Computed values

SnMoS₃Se (No. 156) by rev-vdW-DF2 → ΔEf -0.45 eV/atom
Mg₂TlGa (No. 216) by PET-OMat-S (machine-learned potential) → ΔEf 0.03 eV/atom
TmHo₃Mn₈ (No. 8) by PBE → ΔEf 0.04 eV/atom
ordered Si₀.₅Ge₀.₁₂₅Sn₀.₃₇₅ (No. 3) by PET-OMat-S (machine-learned potential) → ΔEf 0.14 eV/atom